Task: estimate the SevenNet-l3i5 (machine-learned potential) result for orthorhombic Pd2CoTi3Ge3 in #38 (remark: without LO-TO splitting).
Answer: top zone-centre optical mode 268 cm-1